First-principles data

HfSn4S10 (C2/m)
functional: rVV10
remark: without LO-TO splitting
maximum zone-center phonon frequency (no LO-TO splitting): 314 1/cm